DFT results

| Compound | System | Theory | Remark | Zinc-67 quadrupolar coupling C_Q [MHz] | Asymmetry parameter η of the electric field gradient tensor |
|---|---|---|---|---|---|
| amorphous In-Ga-Zn-O (In:Ga:Zn = 3:1:2) | Zn atom (bonded to 4 O at 1.96 to 2.02 Å), quenched sample no. 5, free of defects | r2SCAN meta-GGA | such values missed their lab check; a learned potential made the glass | 32.1 | 0.09 |
| amorphous In-Ga-Zn-O (In:Ga:Zn = 1:3:6) | Zn atom (bonded to 4 O at 1.90 to 2.01 Å), quenched sample no. 2, free of defects | r2SCAN meta-GGA | such values missed their lab check; a learned potential made the glass | 18.0 | 0.58 |